DFT results

* threefold-coordinated Ge with two Si and one Ge neighbours and an unpaired dangling bond, near SiO$_{2}$ on relaxed Si$_{0.25}$Ge$_{0.75}$(001), 1.4 Å into the Si0.25Ge0.75 from interface 1, total charge +1, reaction: Ge-H + H on an anion → bare Ge + H2: HSE (remark: one path at one site in one model; the reactants have a lower arrangement; this method missed its lab check) energy of the initial state relative to the neutral dangling bond alone, H2 in the gas and a hole at the valence edge of Si0.25Ge0.75 0.44 eV